Computed values

[r2SCAN+rVV10] chlorine-passivated Si(100)-2×1 surface with one chlorine atom on each dimer atom, etch step (*O)(*Si)(*SiCl)SiCl + Cl2(g) → (*O)(*SiCl)SiCl2 + *SiCl (Cl2 breaking the Si-Si back bond; O inserted in one of its back bonds), 1.18 nm² cell: minimum of the two new Si-Cl bond lengths in the product = 2.04 Å, d(Si-Cl) of the newly formed bond in the product, longer of two = 2.10 Å
[r2SCAN+rVV10] Si0.5Ge0.5(100)-(2×1), with one Cl on each dimer atom, etch step (*Si)GeCl3 + Cl2(g) → *SiCl + GeCl4(g) (Cl2 breaking the last Ge-Si back bond; once the site has reacted with 2 Cl2), at the Ge that starts bonded to Cl at 2.18, Cl at 2.18, Cl at 2.19, Cl at 2.77 and Si at 2.53 Å, whose 2.53 Å bond breaks, 1.22 nm² cell (remark: includes the strain of a crowded layer; may include the relief of strain in an etched pit; one random arrangement of the alloy): bond length d_Si–Cl in the product for the bond formed in the reaction = 2.06 Å